Zn3Hg2Se2Te3 (R3m) / r2SCAN / formation energy -0.46 eV per atom
CuRhZrSi2 (I-4m2) / BEEF-vdW / formation energy -0.71 eV per atom